compound; space group; method; remark; highest optical phonon frequency at Γ [cm^-1]
MgCdTe2; P3m1; PET-OMat-S (machine-learned potential); without LO-TO splitting; 237